Simulation summary

WC (P-6m2), Ru migration by the vacancy mechanism, on C's site, paired with a vacancy of C, rich limits set by the pure elements or spontaneous vacancies, ignoring other compounds by optB86b-vdW on r²SCAN geometries (remark: the same calculation in r2SCAN missed its lab check; an upper bound; diffusion in real samples may be far faster) → activation energy of diffusion with equilibrium vacancies (W-rich) 4.40 eV, activation energy of diffusion with equilibrium vacancies (C-rich) 4.89 eV
Ta2N (P-31m), Cu migration by the vacancy mechanism, on Ta's site, paired with a vacancy of Ta, rich limits set by the pure elements or spontaneous vacancies, ignoring other compounds by optB86b-vdW on r²SCAN geometries (remark: the same calculation in r2SCAN missed its lab check; diffusion in real samples may be far faster) → activation energy of diffusion with equilibrium vacancies (Ta-rich) 5.73 eV, activation energy of diffusion with equilibrium vacancies (N-rich) 4.18 eV
hexagonal Re (P6$_{3}$/mmc, #194), vacancy-mediated Mo diffusion, on Re's site, paired with a vacancy of Re by RPBE on r²SCAN geometries (remark: the same calculation in r2SCAN missed its lab check on differences between solutes) → activation energy of diffusion with equilibrium vacancies 4.57 eV, activation energy of diffusion at a fixed vacancy concentration 1.45 eV
cubic W (Im$\bar{3}$m, #229), W vacancy hopping, self-diffusion by r2SCAN → activation energy of diffusion with equilibrium vacancies 5.51 eV
hexagonal TaSi$_{2}$ (P6$_{2}$22, #180), vacancy-mediated Co diffusion, on Si's site, paired with a vacancy of Si, rich limits set by the pure elements or spontaneous vacancies, ignoring other compounds by RPBE on r²SCAN geometries (remark: the same calculation in r2SCAN missed its lab check; diffusion in real samples may be far faster) → activation energy of diffusion with equilibrium vacancies (Ta-rich) 2.02 eV, activation energy of diffusion with equilibrium vacancies (Si-rich) 2.69 eV
Ti (P63/mmc), Ag migration by the vacancy mechanism, on Ti's site, paired with a vacancy of Ti by r2SCAN (remark: this method missed its lab check on differences between solutes) → activation energy of diffusion with equilibrium vacancies 2.95 eV, activation energy of diffusion at a fixed vacancy concentration 0.62 eV
Ti2AlC (P63/mmc), Ru migration by the vacancy mechanism, on Al's site, paired with a vacancy of Al by PBEsol on r²SCAN geometries (remark: the same calculation in r2SCAN missed its lab check; a lower path may be missing; diffusion in real samples may be far faster) → activation energy of diffusion with equilibrium vacancies (against bulk Al) 3.59 eV
hexagonal TiB$_{2}$ (P6/mmm, #191), vacancy-mediated Co diffusion, on Ti's site, paired with a vacancy of Ti, rich limits set by the pure elements or spontaneous vacancies, ignoring other compounds by r2SCAN (remark: this method missed its lab check; may not be converged with the cell's size; diffusion in real samples may be far faster) → activation energy of diffusion with equilibrium vacancies (Ti-rich) 10.09 eV, activation energy of diffusion with equilibrium vacancies (B-rich) 6.73 eV
cubic Ir (Fm$\bar{3}$m, #225), vacancy-mediated Al diffusion, on Ir's site, paired with a vacancy of Ir by r2SCAN (remark: this method missed its lab check on differences between solutes) → activation energy of diffusion with equilibrium vacancies 4.10 eV, activation energy of diffusion at a fixed vacancy concentration 2.44 eV
cubic ZrN (Fm$\bar{3}$m, #225), vacancy-mediated Na diffusion, on Zr's site, paired with a vacancy of Zr, rich limits set by the pure elements or spontaneous vacancies, ignoring other compounds by PBEsol on r²SCAN geometries (remark: the same calculation in r2SCAN missed its lab check; diffusion in real samples may be far faster) → activation energy of diffusion with equilibrium vacancies (Zr-rich) 6.95 eV, activation energy of diffusion with equilibrium vacancies (N-rich) 3.98 eV
tetragonal Al$_{2}$Cu (I4/mcm, #140), vacancy-mediated In diffusion, on Al's site, paired with a vacancy of Al, rich limits set by the pure elements or spontaneous vacancies, ignoring other compounds by optB86b-vdW on r²SCAN geometries (remark: the same calculation in r2SCAN missed its lab check; diffusion in real samples may be far faster) → activation energy of diffusion with equilibrium vacancies (Cu-rich) 1.60 eV, activation energy of diffusion with equilibrium vacancies (Al-rich) 1.84 eV
cubic Rh (Fm$\bar{3}$m, #225), vacancy-mediated Co diffusion, on Rh's site, paired with a vacancy of Rh by optB86b-vdW on r²SCAN geometries (remark: the same calculation in r2SCAN missed its lab check on differences between solutes) → activation energy of diffusion with equilibrium vacancies 3.63 eV, activation energy of diffusion at a fixed vacancy concentration 1.59 eV
cubic TaC (Fm$\bar{3}$m, #225), vacancy-mediated Mn diffusion, on C's site, paired with a vacancy of C, rich limits set by the pure elements or spontaneous vacancies, ignoring other compounds by r2SCAN (remark: this method missed its lab check; diffusion in real samples may be far faster) → activation energy of diffusion with equilibrium vacancies (Ta-rich) 1.99 eV, activation energy of diffusion with equilibrium vacancies (C-rich) 2.62 eV
hexagonal MoP (P$\bar{6}$m2, #187), vacancy-mediated Al diffusion, on Mo's site, paired with a vacancy of Mo, rich limits set by the pure elements or spontaneous vacancies, ignoring other compounds by RPBE on r²SCAN geometries (remark: the same calculation in r2SCAN missed its lab check; a structure wasn't relaxed in its final electronic state; a saddle isn't fully relaxed; diffusion in real samples may be far faster) → activation energy of diffusion with equilibrium vacancies (Mo-rich) 5.56 eV, activation energy of diffusion with equilibrium vacancies (P-rich) 4.30 eV
cubic AlRu (Pm$\bar{3}$m, #221), vacancy-mediated Sn diffusion, on Ru's site, paired with a vacancy of Ru, rich limits set by the pure elements or spontaneous vacancies, ignoring other compounds by PBEsol on r²SCAN geometries (remark: the same calculation in r2SCAN missed its lab check; may not be converged with the cell's size; an upper bound; diffusion in real samples may be far faster) → activation energy of diffusion with equilibrium vacancies (Ru-rich) 4.07 eV, activation energy of diffusion with equilibrium vacancies (Al-rich) 2.82 eV
cubic TiC (Fm$\bar{3}$m, #225), vacancy-mediated Au diffusion, on C's site, paired with a vacancy of C, rich limits set by the pure elements or spontaneous vacancies, ignoring other compounds by optB86b-vdW on r²SCAN geometries (remark: the same calculation in r2SCAN missed its lab check; diffusion in real samples may be far faster) → activation energy of diffusion with equilibrium vacancies (Ti-rich) 3.01 eV, activation energy of diffusion with equilibrium vacancies (C-rich) 3.87 eV